Computed values

compound; system; method; remark; result
isolated neutral Ti–Y atom pair; lowest-energy state found, with respect to the isolated atoms; scalar-relativistic r2SCAN; "not checked against measurements; r2SCAN's free Ti atom has a configuration that isn't the lowest in CCSD(T)"; "interatomic potential at 0.9 Å 193.3 eV; interatomic potential at 1 Å 123.0 eV; interatomic potential at 1.1 Å 78.19 eV; interatomic potential at 1.2 Å 50.18 eV; interatomic potential at 1.3 Å 31.92 eV; interatomic potential at 1.4 Å 19.98 eV"
gaseous AlH(NH2)2⁺; doublet, cation of: diamidohydridoaluminium; ωB97X-D3(BJ); -; "Al Hirshfeld charge 0.74 e; net Hirshfeld charge on the single-atom hydrogen ligand of the central aluminum -0.09 e; least positive Hirshfeld partial charge on an amido (NH2) ligand -0.03 e; highest charge on a coordinated NH₂ group from Hirshfeld population analysis 0.39 e; Hirshfeld spin on Al 0.02; integrated spin density on the monoatomic H ligand of the central Al (Hirshfeld partitioning) 0.00"